## anatase TiO2 with 1 Sr for Ti and 2 F for O in 16 formula units, lowest arrangement found, stress-free, space group P-4m2
r2SCAN+rVV10 results
remark: not checked against measurements
effective coordination number of Sr: 6
largest displacement of Sr from its ideal site: 0.00 Å
largest displacement of O from its ideal site: 0.56 Å
largest displacement of F from its ideal site: 0.82 Å

## TiO2 (anatase, 12 f.u.) with 1 of the Ti sites occupied by Sr and 1 of the O sites vacant, lowest-energy configuration found, zero stress, space group P1
r2SCAN+rVV10 results
remark: not checked against measurements; the anatase cell is partly reconstructed
effective coordination number of Sr: 4.7
largest displacement of Sr from its ideal site: 0.49 Å
largest displacement of O from its ideal site: 1.07 Å

## perovskite SrTiO3:Ba (3 Ba_Sr per 4 f.u.), lowest arrangement found, (001) film at -3% biaxial strain, space group P4mm
r2SCAN+rVV10 results
remark: not checked against measurements; for one orientation of the dopants
effective coordination number of Sr: 11.3
largest displacement of Sr from its ideal site: 0.21 Å
mean bond length of Ti: 1.918 Å
shortest bond of Ti: 1.814 Å
effective coordination number of Ti: 5.1
largest displacement of Ti from its ideal site: 0.26 Å

## orthorhombic antipolar HfO2 (space group No. 61, Pbca) containing strontium on 3.12% of its cation sites and charge-balancing oxygen vacancies on 1.56% of its O sites, in-plane cell vectors of the polar phase's (111) plane scaled by -2% biaxial strain, own orientation of lowest energy, one special quasi-random Hf31SrO63 cell
r2SCAN+rVV10 results
effective coordination number of Sr: 6.1
mean bond length of Sr: 2.432 Å
effective coordination number of Hf: 6.7
mean bond length of Hf: 2.117 Å
effective coordination number of O: 3.4
mean bond length of O: 2.118 Å